Zr6CuTe2 in #189, (10-10) facet, 6.6 Å film | PET-OMat-S (machine-learned potential) | surface formation energy 1.07 J/m²
SrRhF6 in R-3m | TASK | DOS within ~0.4 eV of E_F 0.514 states/eV per atom | spin polarization P close to the Fermi level -92.65 % | largest single-site spin moment (m_max) 0.690 μ_B
Fe2Al in #139, (100) facet, 4.3 Å film | MEAM (force field) | surface formation energy 2.19 J/m²
Rh2Pt7 in #162 | TM | DOS within ~0.4 eV of E_F 1.576 states/eV per atom